{"compound": "single Pt adatom on hydroxylated monoclinic HfO2(-111), with 2.3 terminal OH and 2.3 bridging OH per nm²", "system": "unreacted adsorbed state", "method": "rev-vdW-DF2", "remark": "the same calculation in r2SCAN+rVV10 missed its lab check; the program warned about an electronic state", "−E_ads, relative to the free atom (positive for stable adsorption) [eV]": 3.75}
{"compound": "a single Au adatom on Si(111), with one CH3 on each top Si atom", "system": "unreacted with the surface", "method": "r²SCAN+rVV10", "remark": "this method missed its lab check; may include a change of the surface itself; an atom lies within the surface; the intact adatom is only metastable", "−E_ads, relative to the free atom (positive for stable adsorption) [eV]": 0.65}
{"compound": "single Bi adatom on clean GaN(10-10)", "system": "unreacted adsorbed state", "method": "DFT-PBEsol", "remark": "the same calculation in r2SCAN+rVV10 missed its lab check", "−E_ads, relative to the free atom (positive for stable adsorption) [eV]": 2.21}
{"compound": "one adsorbed Mn atom on an Mo(110) substrate", "system": "unreacted adsorbed state", "method": "DFT-PBEsol", "remark": "the same calculation in r2SCAN+rVV10 missed its lab check", "−E_ads, relative to the free atom (positive for stable adsorption) [eV]": 3.70}
{"compound": "one Cu adatom on the clean monoclinic WO3(001) surface", "system": "unreacted adsorbed state", "method": "rev-vdW-DF2", "remark": "the same calculation in r2SCAN+rVV10 missed its lab check", "−E_ads, relative to the free atom (positive for stable adsorption) [eV]": 3.14}
{"compound": "isolated Ir atom on bare Ge(100) with tilted surface dimers in p(2×2) order", "system": "with any surface reaction taken into account", "method": "DFT-PBEsol", "remark": "the same calculation in r2SCAN+rVV10 missed its lab check; may include a change of the surface itself; an atom lies within the surface; it reacts with the surface, and a lower structure may well be missing", "−E_ads, relative to the free atom (positive for stable adsorption) [eV]": 7.89}
{"compound": "one Ta adatom on adsorbate-free wurtzite ZnO(10-10)", "system": "with any surface reaction taken into account", "method": "rev-vdW-DF2", "remark": "the same calculation in r2SCAN+rVV10 missed its lab check; may include a change of the surface itself; it reacts with the surface, and a lower structure may well be missing", "−E_ads, relative to the free atom (positive for stable adsorption) [eV]": 9.26}
{"compound": "single Nb adatom on a MoTe2 monolayer", "system": "unreacted adsorbed state", "method": "rev-vdW-DF2", "remark": "the same calculation in r2SCAN+rVV10 missed its lab check; rests on an intact structure that is metastable against reacting with the surface; the program warned about an electronic state", "−E_ads, relative to the free atom (positive for stable adsorption) [eV]": 2.39}